Simulation summary

- trigonal MgTlO6I in P312, trigonal, under 12 GPa pressure: MACE-MPA-0 (machine-learned potential) lowest ω_opt(Γ) (< 0 if imaginary) 88.54 cm^-1
- tetragonal Ga7As6P in I-4m2, tetragonal: PET-MAD-S 1.6+D3(BJ) (machine-learned potential) lowest ω_opt(Γ) (< 0 if imaginary) 49.12 cm^-1, κ_l,avg (300 K) 28.03 W m-1 K-1, 300 K lattice thermal conductivity (LTC) transverse to the c axis 32.11 W m-1 K-1, average lattice thermal conductivity of the isotopically pure crystal at 300 K 28.55 W m-1 K-1
- rhombohedral Ag3SF in R3, rhombohedral: SevenNet-0 (machine-learned potential) lowest ω_opt(Γ) (< 0 if imaginary) 45.65 cm^-1
- Pb3CdSnS5 in R3m: PET-OMat-S (machine-learned potential) lowest ω_opt(Γ) (< 0 if imaginary) 31.19 cm^-1